Computed values

- amorphous Si3N4 with 4.3 NH2 and 4.3 NH per nm², reaction N-H* + HfCl4 → N-HfCl3* + HCl at a full inhibitor layer of 1,2,4-triazole (bound by triazole + NH2* → C2H2N3* + NH3; 3.4 per nm²), 1.16 nm² cell, gas at 10 Pa: transition-state theory on rev-vdW-DF2//r2SCAN+rVV10 (remark: not checked against measurements; its edge-sharing tetrahedra may be unusually reactive; one patch of a glass that a learned potential made; the slab has a lower form; with estimated vibrations) Arrhenius activation energy for reaction from the adsorbed state (250 °C) 1.95 eV, log10[k(250 °C)/s⁻¹] for the adsorbed precursor state reacting -5.7, log10(k_−1/s⁻¹) for the reverse step at 250 °C 8.1, log10 of the reaction probability at 250 °C -10.8
- non-crystalline Al2O3 with 7.2 surface OH groups per square nanometer, MoO2Cl2 adsorbed on a full inhibitor layer of hexafluoroacetylacetone (enol) (bound by Hhfac + OH* → C5HO2F6* + H2O; 2.7 per nm²), 1.11 nm² of surface per supercell: rev-vdW-DF2//r2SCAN+rVV10 (remark: not checked against measurements; one patch of a glass that a learned potential made; the slab has a lower form) energy of molecular adsorption, with negative values meaning bound -0.36 eV